{"formula": "Pb2ZrTiO6", "sg": "P4mm", "xc": "PW91", "remark": "doubtful: it includes the strain energy of another functional's geometry", "ΔE (vs. I4mm phase) [meV per atom]": -10.39}